r2SCAN+rVV10 predicts that C8H20Br2N2 (space group P21/c) has a shear modulus of 8.7 GPa, a Young's modulus of 22.4 GPa, a Poisson ratio of 0.29, a density of 1.87 g/cm³, a hydrostatic bulk modulus of 17.5 GPa and a universal anisotropy index of 0.67. r2SCAN+U gives HT-CoLiO2 a mean electron effective mass of 1.80 electron masses. HSE06 gives CrFFeO4 (space group C2/c) a calculated least direct gap of 3.30 eV. r²SCAN gives ordered Ti3In0.5Al0.5 (space group P-6m2) an electrons per atom (filled shells, Al 3p) of 2.7 and a band centre from the Fermi level (filled shells, Al 3p) of -2.24 eV. r²SCAN gives CaRh5Ti4 (space group P4/mmm) a resistivity times mean free path along worst axis of 57.5 ×10⁻¹⁶ Ω m². HSE06 predicts that F6Fr2LiMo (space group Fm-3m) has a sizes of the largest moments within atomic spheres (Mo) of 1.78 μB. r²SCAN gives PtVS2 (space group R-3m) a states at Fermi level with spin-orbit coupling of 0.33 per eV per atom and a cohesive energy with spin-orbit coupling of 4.65 eV/atom. r²SCAN predicts that B4MoTi3W2 (space group Amm2) has a resistivity times mean free path along worst axis of 24.0 ×10⁻¹⁶ Ω m².